DFT results

When the F_i⁰ defect in triclinic Ge15C in P1 (cell size N_atoms = 32) is calculated with PBEsol, the DOS within ~0.4 eV of E_F is 0.152 states/eV per atom.
We ran r2SCAN on the Pb_Si defect (4-fold site) in tetragonal La2Au4GaSi3 in P-4m2 (on 1 of 12 sublattice sites) and found that its length of lattice vector a is 4.387 Å, its lattice constant c is 10.55 Å, its avg. dopant–NN distance (4 neighbors) is 2.821 Å and its relative change in mean atomic volume is 1.946 %.
When a neutral Sc vacancy in Sc2Pt8As in P4/mmm (33-atom cell, from the pure elements) is calculated with HSE06 (remark: doubtful: it includes the strain energy of another functional's geometry), the defect formation enthalpy ΔH_f is 6.5 eV.
We ran PBEsol on a neutral Sn vacancy (site 2 of 2) in SnO2 in Pnma (48-atom cell) and found that its net spin magnetisation per cell is 4 μ_B and its largest single-site spin moment (m_max) is 0.679 μ_B.
When the Ge_Fe defect (next to 8 Fe) in D03 Fe3Ga (4.17% Ge-doped) is calculated with PBEsol, the length of lattice vector a is 5.673 Å, the avg. dopant–NN distance (8 neighbors) is 2.423 Å and the relative change in mean atomic volume is 0.399 %.
We ran optB86b-vdW on a (100) slab of orthorhombic TiSi2C3 in Imm2 (9.4 Å thick) and found that its ionization potential (IP) is 4.9 eV.
When trigonal MnPd2O6 in P-31m is calculated with B3PW91, the largest single-site spin moment (m_max) is 2.957 μ_B.
When the Sb_Si defect (next to 6 Ni, 1 Ru and 6 Si) in rhombohedral RuNi3Si4 in R3 (on 1 of 16 sublattice sites) is calculated with r2SCAN, the length of lattice vector a is 6.395 Å, the lattice constant c is 8.022 Å, the avg. dopant–NN distance (13 neighbors) is 2.715 Å and the relative change in mean atomic volume is 2.726 %.
When the V_Ti⁰ defect in rhombohedral Ti2NbTa2C5 in R-3m (cell size N_atoms = 40) is calculated with mBEEF, the DOS within ~0.4 eV of E_F is 0.268 states/eV per atom.
We ran WC on a (11-20) slab of rhombohedral Pb4SnS4Te in R3m (6.3 Å thick) and found that its ionization potential (IP) is 4.6 eV.
We ran r2SCAN on a neutral He interstitial in Sr4Au5Ge3 in Cm (36-atom cell) and found that its DOS within ~0.4 eV of E_F is 0.302 states/eV per atom.
We ran HSE06 on a (100) slab of orthorhombic Al5AsSb4 in Imm2 (8.6 Å thick) and found that its ionization potential (IP) is 5.4 eV.
We ran HSE06 on rhombohedral NaLiMgCoF6 in R3 and found that its mass per unit volume is 3.375 g cm⁻³, its avg. NN distance r_NN is 2.020 Å, its length of lattice vector a is 5.260 Å, its lattice constant c is 13.99 Å, its average nearest-neighbor distance around Li (CN = 3) is 2.053 Å and its average nearest-neighbor distance around Na (CN = 3) is 2.187 Å.
When a (101) slab of tetragonal NiAuIn4 in P4/mmm (14.6 Å thick) is calculated with AM05, the DOS within ~0.2 eV of E_F is 0.447 states/eV per atom.
When a (11-20) slab of rhombohedral Zr6Ti12O in R-3m (9.0 Å thick) is calculated with r2SCAN, the surface energy is 1.9 J/m^2.
We ran r2SCAN+D3(BJ)-ATM on a neutral Li interstitial in LaY3O6 in R3 (30-atom cell) and found that its net spin magnetisation per cell is 1 μ_B and its largest single-site spin moment (m_max) is 0.090 μ_B.
We ran r2SCAN on the Cd_Ag defect in tetragonal AgInSiSe4 in I-4 (12.5% Cd-doped) and found that its length of lattice vector a is 5.783 Å, its lattice constant c is 10.95 Å, its avg. dopant–NN distance (4 neighbors) is 2.683 Å and its relative change in mean atomic volume is 0.323 %.
When the O_N defect (site 2 of 6) in trigonal In2AlN3 in P3m1 (on 1 of 18 sublattice sites) is calculated with r2SCAN, the length of lattice vector a is 3.390 Å, the lattice constant c is 16.79 Å, the avg. dopant–NN distance (4 neighbors) is 2.189 Å and the relative change in mean atomic volume is 0.643 %.
When a (0001) slab of hexagonal Ta3S4 in P63/m (8.3 Å thick) is calculated with PBEsol, the DOS within ~0.2 eV of E_F is 0.513 states/eV per atom.
When the V_Zn⁰ defect in cubic LaAgZn2 in Fm-3m (cell size N_atoms = 32) is calculated with r2SCAN+rVV10+SOC, the DOS within ~0.4 eV of E_F is 0.491 states/eV per atom.
When a (100) slab of tetragonal Y2IrSi2 in P4/mbm (9.7 Å thick) is calculated with r2SCAN+SOC, the surface energy is 1.6 J/m^2.
When a (001) slab of high-pressure orthorhombic FeP4 (10.9 Å thick) is calculated with PET-OMat-S (machine-learned potential), the surface energy is 1.1 J/m^2.
We ran r2SCAN on a (010) slab of orthorhombic CuTiGe in Pnma (3.8 Å thick) and found that its avg. NN distance r_NN is 2.481 Å, its distance between the top and bottom atomic planes of the slab is 2.384 Å and its minimum atomic pair distance r_min is 2.463 Å.
When cubic SbRh3 in Pm-3m is calculated with PBEsol+DMFT, the calculated band gap is 0.0 eV.
When orthorhombic Mg2Y3Au3Zn in Amm2 is calculated with BEEF-vdW (remark: doubtful: it includes the strain energy of another functional's geometry), the formation energy per atom is -0.7 eV per atom.
When trigonal Ba2SrZr2PbO9 in P-3m1 is calculated with MACE-MPA-0 (machine-learned potential), the volume is 16 A^3/atom.
We ran HSE06 on a 2D sheet of rhombohedral RhMn3Te8 in R-3m (1-layer slab) and found that its calculated band gap is 0.0 eV.
When cubic Cu4ZnCdO8 in F-43m is calculated with r2SCAN, the formation energy per atom is -0.9 eV per atom.
When a (100) slab of tetragonal TiIrAl2 in I-4m2 (7.8 Å thick) is calculated with HSE06 (remark: doubtful: it includes the strain energy of another functional's geometry), the surface energy is 1.9 J/m^2.
When the V_Fr⁰ defect in orthorhombic Fr2PtTe2 in Immm (cell size N_atoms = 35) is calculated with HSE06, the calculated widest DOS gap near the Fermi level E_F is 1.644 eV and the calculated E_gap (HOMO-LUMO) is 0.000 eV.
We ran PBEsol on monoclinic BiSO3F in P21/m and found that its length of lattice vector a is 4.554 Å, its b lattice parameter is 7.099 Å, its lattice constant c is 6.503 Å, its mass per unit volume is 4.892 g cm⁻³, its avg. NN distance r_NN is 1.768 Å and its cell angle beta (conventional cell) is 95.85 degrees.
We ran HSE06 on a (100) slab of tetragonal RhCu2In in I-4m2 (5.8 Å thick) and found that its calculated band gap is 0.0 eV.